Computed values

TiMn2S6 in C2/m, monoclinic, at p = 2 GPa by PBEsol+DMFT → largest persistent d-electron local moment in the paramagnet 2.707 Bohr magnetons, largest instantaneous d-electron local moment 3.021 Bohr magnetons
L12 Fe3Ga in Pm-3m, cubic by PBEsol+DMFT → largest persistent d-electron local moment in the paramagnet 1.776 Bohr magnetons, largest instantaneous d-electron local moment 2.322 Bohr magnetons
Cu2Cr3NbS8 in R-3m by PBEsol+DMFT → largest persistent d-electron local moment in the paramagnet 3.063 Bohr magnetons, largest instantaneous d-electron local moment 3.303 Bohr magnetons
Hf3TiP4 in P-6m2, hexagonal by PBEsol+DMFT → largest persistent d-electron local moment in the paramagnet 0.095 Bohr magnetons, largest instantaneous d-electron local moment 1.601 Bohr magnetons, quasiparticle mass renormalisation 1.067
NiVO4 in Imma, -1.2% biaxial strain in the (001) plane by PBEsol+DMFT → largest persistent d-electron local moment in the paramagnet 0.922 Bohr magnetons, largest instantaneous d-electron local moment 1.429 Bohr magnetons
MnFe3PtNi in Pmm2, orthorhombic by PBEsol+DMFT → largest persistent d-electron local moment in the paramagnet 2.054 Bohr magnetons, largest instantaneous d-electron local moment 2.614 Bohr magnetons
Pt3NiS8 in R-3m, rhombohedral, ε_biax = +2.4% in the (10-10) plane by PBEsol+DMFT → largest persistent d-electron local moment in the paramagnet 0.027 Bohr magnetons, largest instantaneous d-electron local moment 1.109 Bohr magnetons
Ti2TaC in P63/mmc, hexagonal, at p = 10 GPa by PBEsol+DMFT → largest persistent d-electron local moment in the paramagnet 0.102 Bohr magnetons, largest instantaneous d-electron local moment 1.548 Bohr magnetons, quasiparticle mass renormalisation 1.069
Mn5Ga2C3 in R-3m, rhombohedral, constrained to the Ti5Ga2C3 lattice by PBEsol+DMFT → largest persistent d-electron local moment in the paramagnet 2.160 Bohr magnetons, largest instantaneous d-electron local moment 2.780 Bohr magnetons
MgHfNbC in P2/m, monoclinic by PBEsol+DMFT → largest persistent d-electron local moment in the paramagnet 0.114 Bohr magnetons, largest instantaneous d-electron local moment 1.720 Bohr magnetons, quasiparticle mass renormalisation 1.055
CoInCu4 in Pm, monoclinic by PBEsol+DMFT → largest persistent d-electron local moment in the paramagnet 0.853 Bohr magnetons, largest instantaneous d-electron local moment 1.576 Bohr magnetons, quasiparticle mass renormalisation 2.157
NbW3Se6Te2 in P-6m2, hexagonal by PBEsol+DMFT → largest persistent d-electron local moment in the paramagnet 0.270 Bohr magnetons, largest instantaneous d-electron local moment 1.755 Bohr magnetons, quasiparticle mass renormalisation 1.129